First-principles data

## Si vacancy with added H near the interface of SiO2 on 4H-SiC(11-20), 2.3 Å on the 4H-SiC side of interface 1
TASK results
remark: one site in one model; the passivant doesn't stay bonded at the defect; the defect moves or rebonds away from this site; its rebonding leaves an atom further out short of a bond; its depth differs with its charge; the same calculation in HSE06 missed its lab check
transition level above valence band of 4H-SiC (+2/+1): 0.23 eV
transition level above valence band of 4H-SiC (+1/0): 1.37 eV
transition level above valence band of 4H-SiC (0/-1): 1.69 eV